Simulation summary

crystal; symmetry; system; theory; remark; result
CrB-type TaB; -; (100) surface, 9.8 Å thick; BEEF-vdW; -; density of states N(E) averaged over approximately EF ± 0.2 eV 0.505 states/eV per atom
trigonal Y3As2Bi; P-3m1; -; r²SCAN; -; density of states N(E) averaged over approximately EF ± 0.2 eV 0.158 states/eV per atom
hexagonal ZrPdAg; P6_3/mmc; (11-20) surface, 9.4 Å thick; HSE03; -; density of states N(E) averaged over approximately EF ± 0.2 eV 0.793 states/eV per atom
hexagonal Sc2Mn3Ge; P6_3/mmc; (10-10) surface, 4.2 Å thick; GGA-PBEsol; -; "density of states N(E) averaged over approximately EF ± 0.2 eV 1.073 states/eV per atom; spin polarisation near the Fermi level -22.13 %; maximum site-projected spin moment 3.345 Bohr magnetons"
monoclinic CaZn3Ge2; C2/m; (100) surface, 7.2 Å thick; LDA; -; density of states N(E) averaged over approximately EF ± 0.2 eV 0.315 states/eV per atom
cubic TiTaMoCo; F-43m; -; GGA-PBEsol; doubtful; density of states N(E) averaged over approximately EF ± 0.2 eV 0.546 states/eV per atom
tetragonal TiAg2Al; P4/mmm; (110) surface, 6.3 Å thick; GGA-PBEsol; doubtful; density of states N(E) averaged over approximately EF ± 0.2 eV 0.822 states/eV per atom
SrRh2As2; P21/c; (001) surface, 4.2 Å film; r²SCAN; -; density of states N(E) averaged over approximately EF ± 0.2 eV 0.994 states/eV per atom